First-principles data

| crystal | symmetry | method | result |
|---|---|---|---|
| HfZrTi2Mo2N6 | Pm | MACE-MPA-0 (machine-learned potential) | volume 11 Å³ per atom |
| tetragonal magnesium hydride | - | DFT (PBEsol) | elastic constant C44 36.65 GPa; Poisson's ratio (Hill average) 0.240; longitudinal speed of sound in a polycrystal 8.112 km/s; transverse speed of sound in a polycrystal 4.742 km/s; elastic Debye temperature 726.6 K |